Simulation summary

crystal	case	functional	remark	ΔBE(Cl 2p3/2) vs. Cl bonded to Sn in SnCl₄(g) [eV]
hydroxylated m-HfO₂(1̄11) slab with 2.3 singly coordinated and 2.3 bridge-bonded OH groups per nm² of surface	Cl atom (bonded to Sn; one of 2 alike) of intact adsorbed SnCl4, θ = 0.76 nm⁻²	PBEsol ΔSCF on r2SCAN+rVV10 geometries	not checked against measurements; a bond of the surface opens	-2.36